First-principles data

Formula, Case, Functional, Remark, Result
selenium–lead neutral-atom pair in isolation, "lowest electronic state found, relative to the separate atoms", scalar-relativistic ωB97M-V, not checked against measurements, interaction energy (0.35 Å apart) 9565.4 eV; interaction energy (0.4 Å apart) 6612.9 eV; interaction energy (0.45 Å apart) 4670.4 eV; interaction energy (0.5 Å apart) 3327.9 eV; interaction energy (0.6 Å apart) 1786.7 eV; interaction energy (0.7 Å apart) 1038.0 eV
neon–barium neutral-atom pair in isolation, "lowest electronic state found, relative to the separate atoms", scalar-relativistic r2SCAN, not checked against measurements, interaction energy (2 Å apart) 2.236 eV; interaction energy (2.2 Å apart) 1.029 eV; interaction energy (2.4 Å apart) 0.494 eV; interaction energy (2.6 Å apart) 0.267 eV; interaction energy (2.8 Å apart) 0.171 eV; interaction energy (3 Å apart) 0.127 eV
an isolated pair of neutral Na and Fe atoms, "lowest electronic state found, relative to the separate atoms", scalar-relativistic MP2, not checked against measurements, interaction energy (0.45 Å apart) 785.6 eV; interaction energy (0.5 Å apart) 569.2 eV; interaction energy (0.6 Å apart) 322.6 eV; interaction energy (0.7 Å apart) 198.1 eV; interaction energy (0.8 Å apart) 127.3 eV; interaction energy (0.9 Å apart) 81.47 eV
aluminum–nickel neutral-atom pair in isolation, "lowest electronic state found, relative to the separate atoms", scalar-relativistic PBE0, not checked against measurements, interaction energy (1.8 Å apart) -0.658 eV; interaction energy (2 Å apart) -1.690 eV
copper–cesium neutral-atom pair in isolation, "lowest electronic state found, relative to the separate atoms", scalar-relativistic Hartree-Fock, not checked against measurements, interaction energy (1.4 Å apart) 30.81 eV; interaction energy (1.5 Å apart) 21.09 eV; interaction energy (1.6 Å apart) 14.65 eV; interaction energy (1.8 Å apart) 7.426 eV; interaction energy (2 Å apart) 4.096 eV; interaction energy (2.2 Å apart) 2.399 eV
lithium–cobalt neutral-atom pair in isolation, "lowest electronic state found, relative to the separate atoms", scalar-relativistic Hartree-Fock, not checked against measurements, interaction energy (0.3 Å apart) 710.6 eV; interaction energy (0.35 Å apart) 479.9 eV; interaction energy (0.4 Å apart) 337.3 eV; interaction energy (0.45 Å apart) 245.6 eV; interaction energy (0.5 Å apart) 184.0 eV; interaction energy (0.6 Å apart) 108.6 eV
nitrogen–lutetium neutral-atom pair in isolation, "lowest electronic state found, relative to the separate atoms", scalar-relativistic MP2, not checked against measurements, interaction energy (0.2 Å apart) 7931.9 eV; interaction energy (0.25 Å apart) 4818.6 eV; interaction energy (0.35 Å apart) 2103.7 eV; interaction energy (0.4 Å apart) 1446.1 eV; interaction energy (0.45 Å apart) 1020.5 eV; interaction energy (0.5 Å apart) 738.9 eV
nickel–zinc neutral-atom pair in isolation, "lowest electronic state found, relative to the separate atoms", scalar-relativistic Hartree-Fock, not checked against measurements, interaction energy (0.25 Å apart) 8795.4 eV; interaction energy (0.3 Å apart) 5708.2 eV; interaction energy (0.35 Å apart) 3913.9 eV; interaction energy (0.4 Å apart) 2629.1 eV; interaction energy (0.45 Å apart) 1802.5 eV; interaction energy (0.5 Å apart) 1271.8 eV